PBEsol gives the (11-20) surface of Al2CTe (R3m) (5.4 Å film) a surface energy σ of 0.81 J m⁻².

PBE gives monoclinic Sn2Ge3SeTe4 (Cm, #8) (remark: doubtful: the gap is so narrow that the bands may be inverted) an orientationally averaged effective hole mass (harmonic average) of 0.189 m_e.

PBEsol gives the tetragonal NbTi3 (100) surface (I4/mmm, #139) (5.9 Å thick film) a surface energy σ of 1.90 J m⁻².

PBE predicts that tetragonal Zn2SiGeP4 (I-4, #82) has a bulk modulus of 79 GPa.

MACE-MPA-0 (machine-learned potential) predicts that a free-standing 2D crystal of monoclinic SnTaS3Se (Pm, #6) (1L nanosheet) (remark: doubtful: it includes the strain energy of another functional's geometry) has an enthalpy of formation of -0.65 eV per atom.

HSE06@PBE gives the (10-10) surface of NaBaP (P-62m) (6.8 Å film) an electron affinity of 1.90 eV.

PBE gives the (110) surface of MgPb (P4/mmm) (13.1 Å film) a density of states N(E) averaged over approximately EF ± 0.2 eV of 0.476 states/eV per atom.

PBE predicts that ε-titanium monoxide has a density of states N(E) averaged over approximately EF ± 0.4 eV of 0.204 states/eV per atom.

HSE06 gives monoclinic NbLaBa2O6 (C2/m, #12) a calculated width of the largest electronic gap close to EF of 4.594 eV and a calculated energy gap between occupied and unoccupied states of 4.594 eV.

LDA predicts that a free-standing 2D crystal of monoclinic Hf2S3Se (Cm, #8) (1L nanosheet) (remark: doubtful) has a valence band maximum below the vacuum level of 6.28 eV.

PBE+D3(BJ) gives trigonal Al3Ga3AsP2Sb3 (P31m, #157) an electron band mass of 0.18 m_e.

rev-vdW-DF2 predicts that a free-standing 2D crystal of rhombohedral GeBi2S2Te2 (R3m, #160) (1L nanosheet) (remark: doubtful) has a valence band maximum below the vacuum level of 5.49 eV.

PW91 predicts that the (10-10) surface of wurtzite MgTe (P63mc) (12.0 Å film) has an electron affinity of 3.44 eV.

WC gives Va_Ca (q = 0) in orthorhombic CaSrC2O6 (Pmc21, #26) (supercell size: 40 atoms, reference: pure elements) a ΔEf of 9.78 eV.

RPBE gives orthorhombic MoZr2HfB8 (Pmmm, #47) a density of states N(E) averaged over approximately EF ± 0.4 eV of 0.241 states/eV per atom.

r2SCAN gives C_B in alpha-molybdenum diboride (P6/mmm, #191) (1 of 16 replaced) an energy of substitution of 1.94 eV.